Calculations on the B-for-Si substitution at plane 3, site 1 (4-fold coordinated by Si) in wide sample 1 of the a-Ti₀.₅₀Si₀.₅₀-on-Si contact with r²SCAN (VASP, unrelaxed, k points: 3) yield a segregation energy with respect to a bulk site of -0.94 eV and an electron SBH shift of 0.182 eV.
Calculations on wide sample 4 of the Si/amorphous Ti₀.₅₀Si₀.₅₀ junction with Si replaced by P at site 8 of the film (coordination shell of 4 Ti and 5 Si) with r²SCAN (VASP, relaxed) yield a segregation energy with respect to a bulk site of -0.49 eV, an electron SBH shift of 0.044 eV and an excess volume introduced by the dopant of 8.90 Å^3.